PBE+D3(BJ) predicts that AlInO3 (R32) (remark: doubtful) has a directionally averaged hole effective mass (harmonic mean) of 1.768 m_0. DFT (PBE) predicts that Zn3CdO4 (Pm-3m) has a Debye temperature from elastic wave velocities of 418.7 K.